crystal & case & theory & remark & result \\
\hline
CdTiO₃ with the ilmenite structure & stress-free, space group R-3 & r2SCAN+rVV10 & not checked against measurements; the ilmenite-type cell's phonons weren't tested & average Cd–ligand bond length 2.283 angstrom; Cd effective coordination number 5.6; average Ti–ligand bond length 1.946 angstrom; Ti effective coordination number 5.5 \\
Cd-alloyed SrTiO₃ perovskite with 1 Cd on the Sr sublattice per 4 formula units & stress-free, space group Cm & r2SCAN+rVV10 & not checked against measurements & average Cd–ligand bond length 2.453 angstrom; shortest Cd bond length 2.299 angstrom; Cd effective coordination number 6.4; largest cadmium shift from the ideal position 0.07 angstrom; average Sr–ligand bond length 2.663 angstrom; shortest Sr bond length 2.488 angstrom \\
CdHfO₃ with the ilmenite structure & stress-free, space group R-3 & r2SCAN+rVV10 & not checked against measurements; the ilmenite-type cell's phonons weren't tested & average Cd–ligand bond length 2.310 angstrom; Cd effective coordination number 5.6; average Hf–ligand bond length 2.083 angstrom; Hf effective coordination number 5.9 \\